{"formula": "B2 ZrCo", "sg": "No. 221", "case": "no spin", "experiment": "ZrCo (Pm-3m): density 7.7 g/cm³", "xc": "r2SCAN", "mass per unit volume [g/cm³]": 7.89, "energy of cohesion [eV per atom]": 5.33, "electronic DOS g(E_F) [per eV per atom]": 1.161}
{"formula": "orthorhombic HoMnSn2", "sg": "No. 55", "xc": "r2SCAN", "remark": "4f levels left out", "calculated energy band gap [eV]": 0.00}
{"formula": "tetragonal LaAu3In4", "sg": "No. 123", "xc": "a search for other structures (r2SCAN, from learned potentials' guesses)", "ΔE from this crystal to the lowest-energy alternative found by structure search [meV per atom]": 16}
{"formula": "(112) orthorhombic HfTa2B4 surface", "sg": "No. 71", "xc": "r2SCAN", "γ_surf [J/m2]": 3.17}
{"formula": "LaPS", "sg": "Pnma", "xc": "HSE06", "enthalpy of formation [eV per atom]": -1.85}
{"formula": "(211) cubic Mg4Rh7As6 surface", "sg": "No. 229", "xc": "r2SCAN", "work function Φ [eV]": 4.20}
{"formula": "FeGa6Ge2", "sg": "P-62m", "xc": "r2SCAN", "maximum atomic magnetic moment μ_max [μ_B]": 1.56, "saturation magnetization [T]": 0.00, "unsigned degree of spin polarisation at E_F [%]": 0.00, "energy gain of the FM state over the most stable alternative spin configuration [meV per magnetic atom]": -23}
{"formula": "triclinic LuV2O6", "sg": "No. 2", "xc": "r2SCAN+U", "net magnetic moment μ [μB/atom]": 0.00}